DFT results

## trigonal RbHoMgBr6 in P-31c, #163
r2SCAN+rVV10 results
electron mass (in the ab plane): 1.6 m_e
electron mass (along c): 11 m_e

## Li3Cr2VO6 in C2/m
r2SCAN+U results
electron mass (along b): 12 m_e

## rhombohedral CeBr2F in R3m, #160
r2SCAN+rVV10 results
electron mass (in the ab plane): 33 m_e

## monoclinic Ag2MgPdF6 in C2/m, #12
r2SCAN results
electron mass (along b): 2.9 m_e
electron mass (normal to the ab plane): 35 m_e

## orthorhombic SrMnOS in Cmc21, #36
r2SCAN results
electron mass (along a): 0.57 m_e
electron mass (along c): 1.3 m_e
electron mass (along b): 1.5 m_e

## orthorhombic LiGaSnO4 in Imma, #74
r2SCAN results
electron mass (along a): 0.33 m_e
electron mass (along c): 0.35 m_e
electron mass (along b): 0.37 m_e

## monoclinic SiSeBr in P2/m, #10
r2SCAN+rVV10 results
electron mass (at 8° from a): 0.36 m_e
electron mass (along b): 0.43 m_e
electron mass (at 8° from the normal to the ab plane): 0.56 m_e

## triclinic Cu5Sc5O13 in P1, #1
r2SCAN results
electron mass (at 8° from [101]): 3.0 m_e
electron mass (at 19° from b): 6.2 m_e
electron mass (at 22° from [11−1]): 7.1 m_e

## triclinic C12H19Ga in P-1, #2
r2SCAN+rVV10 results
electron mass (normal to the ac plane): 3.1 m_e
electron mass (along a): 19 m_e
electron mass (along c): 35 m_e

## C10H8N14Zn in P-1
r2SCAN+rVV10 results
electron mass (at 8° from [01−1]): 9.4 m_e
electron mass (at 12° from a): 13 m_e
electron mass (at 23° from the normal to the ac plane): 22 m_e

## Lu2Ge2O7 in P-1
r2SCAN results
electron mass (at 8° from the normal to the ab plane): 0.38 m_e
electron mass (at 23° from [1−10]): 0.40 m_e
electron mass (at 21° from [110]): 0.43 m_e

## K(NH3)2I in C2/c
r2SCAN+rVV10 results
electron mass (at 2° from c): 0.36 m_e
electron mass (along b): 0.41 m_e
electron mass (at 2° from the normal to the bc plane): 0.45 m_e